First-principles data

According to DFT (r2SCAN), SrBeGe in P63/mmc has a net magnetization of 0.0 μB per atom. At the hybrid DFT (HSE06) level, GdGa18B5N24 in P1 shows a calculated smallest direct band-gap energy Eg,dir of 3.43 eV. According to DFT (r2SCAN), In2W3O12 in P213 (remark: with most of the surface rearranged) has a flatness of the equilibrium crystal shape of 1 and an elongation of the crystal's equilibrium form of 1. At the DFT (r2SCAN) level, the (201) surface of LuBi2Cu3O3Se3 in Pmmn (remark: may be polar) shows an E_surf of 0.7 J/m^2. At the r2SCAN+rVV10 level, Bi3Sb5O12 in I-43m shows a compression modulus of 67 GPa. At the hybrid DFT (HSE06) level, YTi2O5F in Pnma shows a net magnetization of 0.0 μB per atom. Experimentally, Cu2HgSnTe4 (tetragonal, I-42m) has a density of 6.7539 g/cm³ (calculated from lattice parameters, X-ray diffraction). According to r2SCAN+rVV10, Cu2HgSnTe4 in Pnma has a volumetric mass density of 6.59 g/cm3, a formation energy ΔEcp relative to the most competing phases of 44 meV per atom and a cohesive energy of the solid of 2.93 eV/atom. At the hybrid DFT (HSE06) level, Cu4Si4As4SeS3 in Cm shows a net magnetization of 0.0 μB per atom. At the DFT (r2SCAN) level, MgAl2SiC3 in Pmn21 shows a cell volume per atom of 11 Å^3/atom. At the r2SCANh level, Ag23PbCdO4(PO4)7 in P1 shows a cell volume per atom of 14 Å^3/atom. At the DFT (r2SCAN) level, CaLaCoCuGe2N2 in Pmm2 shows a cell volume per atom of 16 Å^3/atom. According to DFT (r2SCAN), Cd5SeS4 in I4/m has a compression modulus of 79 GPa. According to DFT (r2SCAN), NaNi5Ge3 in P4/mmm has a volumetric mass density of 7.29 g/cm3, a formation energy ΔEcp relative to the most competing phases of 22 meV per atom, a cohesive energy of the solid of 4.24 eV/atom and a N(EF) of 0.47 per eV per atom. At the r2SCAN+rVV10 level, Cd2GeTe4 in I-4 shows a shear modulus of 16 GPa and a Young modulus of 41 GPa. According to DFT (r2SCAN), NbFeSn in F-43m has a shear modulus of 74 GPa and a Young modulus of 187 GPa. According to DFT (r2SCAN), BaZn2(AsO4)2 in C2/c has a calculated bandgap energy of 3.7 eV.